amorphous HfO2 with an areal OH density of 6.7 groups/nm², reaction O-AlMe2* + H2O → O-AlMe(OH)* + CH4 (co-reactant's ligand exchange; following O-H* + AlMe3 → O-AlMe2* + CH4; the grafted Al is bonded to one O and one OH of the surface), slab model with a 1.19 nm² lateral cell by transition-state theory on HSE06-D3(BJ)//r2SCAN+rVV10 (remark: r2SCAN+rVV10 missed its lab check on barriers; a higher saddle may lie on the way; one patch of a glass that a learned potential made; the barrier may be largely the molecule's release from another site) => log10 of the rate constant of crossing the barrier in s⁻¹ (from the adsorbed state, 300 °C) 5.0, log10 of the rate constant of crossing the barrier in s⁻¹ (from the adsorbed state, 400 °C) 6.2
GaAs(110) + 13.3 H/nm² (adsorbed on the bare surface), reaction H(g) → H(surface), periodic surface cell, 1.35 nm² in area by RPBE//r2SCAN+rVV10 (remark: r2SCAN+rVV10 missed its lab check on metals; a rebuilt layer, which a real surface needn't reach) => mean reaction energy (from zero up to this coverage) -2.15 eV
In-Ga-O in the amorphous phase (In:Ga at. ratio 2:1), O atom (bonded to 2 In and 1 Ga; 2.57 Å from the defect) at interstitial H (charge -1; as H on metal; nearest metals In at 1.9 Å, In at 1.9 Å, Ga at 2.6 Å, In at 3.2 Å and Ga at 3.3 Å) by HSE06 on r2SCAN geometries (remark: such values missed their lab check; a learned potential made the glass; usually not the lowest form at this charge; includes a lasting rearrangement of the glass) => quadrupole coupling C_Q of ¹⁷O 5.45 MHz
Si0.25Ge0.75(001)-2×1 (clean), band of the Si-H stretch of SiH bonded to two Ge and Si (one mode per cell) at the reacting site after the step AsH3(g) → AsH2* + H* (at the two atoms of one dimer (bare Si and bare Si)), computational cell 2.5 nm² in area by rev-vdW-DF2 (remark: not checked against measurements; the product may have lower forms) => infrared intensity (per cell, field normal to the surface) 14 km/mol
zircon (ZrSiO4), interstitial Pd atom, Δμi = 0 for all elements, relative to the elemental phases by r2SCAN with HSE06 band edges (remark: a lower state may be missing; not checked against measurements) => formation energy with Fermi level in mid gap 5.06 eV, most stable charge with Fermi level in mid gap 1 e
F2 adsorbed on hydroxylated bixbyite In2O3(111), with 3.4 bridging OH per nm², coverage 0.56 per nm², reacted: split into 2 × F (on In), 1 F-F bond opened by rev-vdW-DF2//r2SCAN+rVV10 (remark: not checked against measurements; other products may be lower) => reactive adsorption energy from the gas (negative if exothermic) -3.38 eV
otherwise uncovered (10-10) surface of GaN, reaction In(CH3)2* + H* → InCH3* + CH4(g) (elimination from an adsorbed fragment; the group's CH3 leaves with the other site's H) at two bonded surface atoms (Ga-H and N-In(CH3)2), slab model with a 1.32 nm² lateral cell by HSE06-D3(BJ)//r2SCAN+rVV10 (remark: not checked against measurements; the surface rearranged as it relaxed) => reaction energy (to the separated products) 0.57 eV, reaction energy (to the adsorbed products, before desorption) 0.26 eV, desorption energy of the gaseous product 0.31 eV
a single Pt adatom on bare NiAl(110) by transition-state theory on RPBE with r2SCAN+rVV10's prefactor (remark: the same calculation in r2SCAN+rVV10 missed its lab check on barriers) => rate per path of hopping in the easiest direction (25 °C) 48000 s⁻¹, rate per path of hopping in the easiest direction (100 °C) 1.6e+06 s⁻¹, rate per path of hopping in the easiest direction (250 °C) 9.1e+07 s⁻¹, rate per path of hopping in the easiest direction (400 °C) 8.4e+08 s⁻¹
SiH2Cl2 on the monoclinic ZrO2(-111) facet, hydroxylated with 2.3 terminal and 2.3 bridging OH per nm² and carrying 2.3 H2O per nm², not dissociated, surface concentration 0.75E14 cm-2 by HSE06-D3//r2SCAN+rVV10 (remark: not checked against measurements; partly dissociated, with a bond stretched by over 18%; at best metastable, as a reacted form is lower in r2SCAN+rVV10; a bond of the surface opens) => adsorption energy (negative if bound) -1.55 eV
hafnium diboride in P6/mmm, Fe impurity, rich limits from the elemental reference phases or the onset of spontaneous vacancy formation, neglecting secondary compound phases by PBEsol on r2SCAN geometries (remark: the same calculation in r2SCAN missed its lab check; may not be converged with the cell's size; this route is in doubt) => equilibrium activation energy of diffusion by Hf vacancies, from its most stable site (Hf-rich) 11.92 eV, equilibrium activation energy of diffusion by Hf vacancies, from its most stable site (B-rich) 7.02 eV
rock-salt ZnO doped with 41.7 at.% Ca (cation basis), σ = 0, single SQS configuration, Zn28Ca20O48 by LDA (remark: the same calculation in r2SCAN+rVV10 missed its lab check) => energy relative to the wurtzite phase -15.6 meV per formula unit
ligand-exchange pathway from Rh(CH2CHCH2)(CO)2 + GeH4 to RhH(CO)2 + GeH3CH2CHCH2 in the gas phase by PW6B95-D3(BJ)//ωB97X-D3(BJ) (remark: not checked against measurements) => reaction enthalpy at 298 K 127.2 kJ/mol
Ir(111) with a quarter monolayer of O adsorbed at fcc hollows in a (2×2) pattern, C atom (in C7H9Ru; bonded to 3 C and Ru) of the adsorbed product of the step Ru(EtCp)2 → Ru(EtCp)* + EtCp*, surface concentration Γ = 0.98 nm⁻² by PBEsol ΔSCF on r2SCAN+rVV10 geometries (remark: not checked against measurements; the product may have lower forms) => core-level C 1s binding-energy shift (relative to C bonded to 3 C and Ru in gaseous Ru(EtCp)2, after adding the adsorbate-free surface's work function) 0.40 eV
amorphous Al2O3 with 7.2 OH per nm², F atom (in a molecule with no bond to the surface; bonded to C; F-C 1.35 Å; one of 2 alike) of intact adsorbed hexafluorobutadiene, coverage 0.90 per nm² by r2SCAN ΔSCF on r2SCAN+rVV10 geometries (remark: not checked against measurements; one small patch, and a learned potential made the glass; the surface is metastable, as it has a lower form) => core-level F 1s binding-energy shift (relative to F bonded to C in gaseous C4F6, F-C 1.35 Å) -1.26 eV, initial-state part of the F 1s shift (relative to F bonded to C in gaseous C4F6, F-C 1.35 Å) -0.41 eV, final-state (screening) part of the F 1s shift (relative to F bonded to C in gaseous C4F6, F-C 1.35 Å) -0.85 eV
luzonite-type Ga3AlAs4, Ti at the Al position, ordered alloy by HSE06 (remark: less sure for a partly filled d or f shell; this method missed its lab check) => transition level above valence band (+1/0) 0.41 eV, transition level below conduction band (+1/0) 1.27 eV, transition level above valence band (0/-1) 1.29 eV, transition level below conduction band (0/-1) 0.38 eV
second transition state (TS2) of Si–Si bond oxidation by the HO2⁻ anion in water, Si(SiH3)F2–SiH3 cluster model of Si, 4 further explicit waters, etchant at 1 mol/L, multistep oxidation; at this point: Si-O forms, Si-Si breaks, O-O breaks and H transfer by B3LYP-D4/C-PCM => Si-Si distance (bond to the leaving group) 2.483 Å, magnitude of the imaginary frequency 414 cm-1
Si2H6* dissociation to SiH3SiH2* + H* on the (100) face of Ni-terminated δ-Ni2Si, axes chosen so that b < a < c, carrying 5.7 Cl per nm², slab area 1.05 × 10⁻¹⁴ cm² per cell by r2SCAN+rVV10//rev-vdW-DF2 (remark: the same calculation in rev-vdW-DF2 missed its lab check on clean surfaces' barriers; the layer rearranges into a higher form than its reference, and a lower one may exist; it may split as it lands; the barrier may be too high, as the path starts above the reactants' lowest state; the saddle has no imaginary mode on a rigid slab) => activation barrier from the adsorbed reactant 0.34 eV
6-atom Au nanocluster on a single-layer 1T-PtSe2 nanosheet, minimum-energy configuration found, non-reacted with the surface by rev-vdW-DF2 (remark: the same calculation in r2SCAN+rVV10 missed its lab check; the flat form isn't level) => binding energy per atom against isolated adatoms (positive if bound) 0.89 eV, energy to detach one atom as an isolated adatom 1.39 eV, energy per atom relative to the bulk metal 1.01 eV, binding energy per atom against free atoms (positive if bound) 2.36 eV, energy to split into adsorbed clusters of 4 and 2 atoms 1.73 eV, energy to split into adsorbed clusters of 3 and 3 atoms 1.67 eV
RuO4 on Al/Ru-terminated RuAl(110) by rev-vdW-DF2 (remark: this method missed its lab check) => adsorption energy (negative if bound) -6.36 eV, formation energy (against Ru(s), H2O(g) and H2(g)) 0.05 eV
4H polytype SiC(11-20), adsorbed S coverage 14.9 nm⁻² on the initially clean surface, reaction H2S(g) → S(surface) + H2(g), periodic surface cell, 1.07 nm² in area by HSE06//r2SCAN+rVV10 (remark: r2SCAN+rVV10 missed its lab check on metals; a rebuilt layer, which a real surface needn't reach) => mean reaction energy (from zero up to this coverage) -0.32 eV
cubic scandium sesquioxide in Ia-3, pair made of a vacancy on the O sublattice and an interstitial H atom, charge -1, atom: Sc with 1 H at 2.01 Å and 5 O at 2.08 to 2.23 Å, 2.0 Å from the defect by r2SCAN ΔSCF (remark: such values missed their lab check, which had only other elements) => core-level Sc 2p binding-energy shift (relative to the same site in the perfect crystal) -1.86 eV, core-level Sc 2p binding-energy shift (relative to the mean over Sc's sites in the perfect crystal) -1.89 eV, initial-state part of the Sc 2p shift (relative to the same site in the perfect crystal) -0.75 eV, final-state (screening) part of the Sc 2p shift (relative to the same site in the perfect crystal) -1.11 eV
clean 2×1-reconstructed Si(001), reaction Ge2H6(g) → Ge2H5* + H* (dissociative adsorption) at facing atoms of two dimer rows (bare Si and bare Si), simulation box cross-sectional area: 2.36 nm2 by r2SCAN+rVV10 (remark: a state with two lone dangling bonds may have a lower, spin-polarized form) => change in the cell's outward dipole (with the products adsorbed, from the surface before the step) 0.49 e Å
In-Ga-Zn oxide (amorphous, 1:3:6 metal atomic ratio), O atom (bonded to 1 In, 2 Ga and 1 Zn; 3.03 Å from the defect) at an O vacancy holding one H (charge -1; as H on metal; the missing O was bonded to 2 Ga and 1 Zn; nearest metals Ga at 1.7 Å, Zn at 1.9 Å, Ga at 2.5 Å, Zn at 3.2 Å and Ga at 3.3 Å) by r2SCAN (remark: not checked against measurements; a learned potential made the glass; it may ionize in a larger cell; metals trap two of the electrons, and in HSE06 such forms are almost never as stable as charge +1; without the cell's charged background, about 0.2 eV higher per unit of positive charge; with the core hole its sign may differ) => initial-state O 1s binding-energy shift (relative to its element's mean in the defect-free film) -0.24 eV, initial-state O 1s binding-energy shift (relative to the same atom without the defect) -0.06 eV
In-Ga-Zn oxide (amorphous, 10:1:1 metal atomic ratio), In atom (neighbours O at 2.03, 2.08, 2.10 and 2.12 Å; nearest metal In at 3.22 Å; 2.25 Å from the defect) at an O vacancy (charge +2; the missing O was bonded to 4 In; nearest metals In at 2.2 Å, In at 2.4 Å, In at 2.7 Å, In at 2.8 Å and In at 3.5 Å) by LAK ΔSCF on r2SCAN geometries (remark: not checked against measurements; a learned potential made the glass; without the cell's charged background, about 0.2 eV higher per unit of positive charge) => core-level In 3d binding-energy shift (relative to its element's mean in the defect-free film) 0.67 eV